PET-OMat-S (machine-learned potential) run on CdZnHg2STe3 [Amm2] (remark: without LO-TO splitting) finished: top zone-centre optical mode = 211 cm-1
HSE06 run on trigonal Hg₄Cd₄S₇Se [No. 156] finished: calculated minimum direct band gap = 1.010 eV
r2SCAN run on hexagonal GaNiPtZr [No. 187] finished: ρ(300 K) = 29 μΩ·cm
B1WC run on ScGaAl2N4 [Cmmm], +1.5% uniaxial strain along [100] finished: calculated band gap = 3.3 eV
rVV10 run on trigonal ZnSbP [No. 156] finished: formation energy per atom = 0.1 eV atom⁻¹
PBEsol run on hexagonal Fe₃SnGe₂ [No. 191], ε_[112̄0] = -1%, uniaxial finished: electronic DOS in a window of about ±0.2 eV centered on the Fermi energy = 1.046 states/eV per atom, spin polarization near the Fermi level = -65.51 %, largest single-site spin moment (m_max) = 1.258 μ_B, strain energy Es = 0.829 meV per atom, stress along the uniaxial loading direction (positive for tension) = -1.851 GPa
r2SCAN+D3(BJ) run on rhombohedral PtSnTiS₆ [No. 146], at p = 6 GPa finished: change in cell volume = -11.58 %
HSE06 run on monoclinic Cd₂MgTe₃ [No. 6] finished: highest Gamma-point phonon wavenumber of the calculated cell = 257.3 cm-1, E_mix (ref. MgTe and CdTe, both R3m) = 1.429 meV per atom